{"formula": "SrMg₂Sb₂", "sg": "P-3m1, #164", "case": "neutral Sr vacancy (VSr), 30-atom supercell, referenced to the pure elements", "xc": "MACE-MPA-0 (machine-learned potential)", "energy of formation [eV]": 3.56}